{"formula": "Sr₅MgIn₄(110) surface", "sg": "P4/mmm, #123", "case": "thickness t = 8.6 Å", "xc": "HSE12s", "average DOS within approximately ±0.2 eV of the Fermi level [states/eV per atom]": 0.742}
{"formula": "RbKPdC₂", "sg": "P3m1, #156", "case": "C-site B (site 2 of 2), 1 out of 12", "xc": "HSE", "remark": "doubtful", "theoretical largest energy gap near the Fermi level [eV]": 1.316, "net spin magnetization integrated over the cell [μB]": 1, "highest spin moment of any atom [μB]": 0.265}
{"formula": "TeAsCl", "sg": "P63mc", "case": "sheet, 5 layers", "xc": "HSE06+D3(BJ)", "remark": "doubtful", "workfunction [eV]": 7.72}
{"formula": "MgY2Cu2", "sg": "P4/mbm", "case": "(100) surface, 3.8 Å film", "xc": "GGA-PBEsol", "surface energy γ [J/m2]": 1.32}
{"formula": "AgCu4In", "sg": "F-43m", "xc": "GGA-PBEsol", "average DOS within approximately ±0.4 eV of the Fermi level [states/eV per atom]": 0.348}
{"formula": "alpha-Ti", "sg": "P6₃/mmc, #194", "case": "substitutional Ga, doped with 3.12% gallium", "xc": "HSEsol", "average DOS within approximately ±0.4 eV of the Fermi level [states/eV per atom]": 0.658}
{"formula": "Pb7S2Se3Te2", "sg": "P-1", "case": "Sb substituting for Se (site 1 of 2), 1 in 6", "xc": "BLYP", "remark": "doubtful: it includes the strain energy of another functional's geometry", "ΔE_sub [eV]": 1.94}
{"formula": "SC16 GaAs", "sg": "Pa-3, #205", "case": "Ga-site Pb, 1 out of 16", "xc": "WC", "remark": "doubtful: it includes the strain energy of another functional's geometry", "ΔE_sub [eV]": 1.22}
{"formula": "Ba2Ge2AsP3", "sg": "C2", "xc": "r2SCAN+D3(BJ)", "remark": "doubtful: it includes the strain energy of another functional's geometry", "ΔH_mix relative to BaGeP₂ (I-42d) and BaGeAs₂ (I-42d) [meV/atom]": 1.847}
{"formula": "V₇Ni₆", "sg": "R-3m, #166", "case": "vanadium-site Fe (6-fold site), 1 out of 28", "xc": "r2SCAN+rVV10", "average DOS within approximately ±0.4 eV of the Fermi level [states/eV per atom]": 1.155}
{"formula": "Sr₂YRh₄Sb₃", "sg": "P-4m2, #115", "case": "neutral missing Rh atom (site 3 of 3), 30-atom simulation cell", "xc": "r²SCAN", "mean radial displacement of the defect's first coordination shell (positive outward) [Å]": 0.015, "displacement d_max of the most displaced host atom [Å]": 0.100}
{"formula": "Ca₃Ag₃As₂Sb(10-10) surface", "sg": "P-62m, #189", "case": "thickness t = 18.7 Å", "xc": "GGA-PBEsol", "theoretical VBM–CBM gap [eV]": 0.00}